At the DFT (r2SCAN) level, an O atom (bonded to 1 In and 2 Ga; 3.63 Å from the defect) at an O vacancy holding two H (charge +2; as one H on metal and a hydroxyl; the missing O was bonded to 2 In and 2 Zn; nearest metals In at 1.9 Å, In at 2.1 Å, Zn at 2.4 Å, Zn at 3.1 Å and Ga at 3.6 Å) in low-density amorphous InGaZnO$_{4}$ (5.53 g/cm³) (remark: not checked against measurements; a learned potential made the glass; without the cell's charged background, about 0.2 eV higher per unit of positive charge; with the core hole its sign may differ) shows an initial-state contribution to the O 1s binding energy shift from the average over O atoms in the defect-free film of -0.29 eV and an O 1s binding energy shift in the initial-state approximation, relative to the same atom without the defect of 0.05 eV.